Simulation summary

We ran r2SCAN on HSE06 geometries on the vacancy–Ge complex (V_O–Ge_La) in hexagonal lanthana (P-3m1) (charge 0, spin 1/2, on the O site with 4 La at a mean 2.39 Å, about Cs symmetry, nucleus: La with 6 O at 2.32 to 2.84 Å, 3.91 Å from the atom with the most spin) (remark: this charge is never the stable one; the isotropic part lacks core polarization) and found that its isotropic ¹³⁹La hyperfine coupling a is 149 MHz and its axial ¹³⁹La hyperfine coupling b (A∥ = a + 2b) is 8.34 MHz.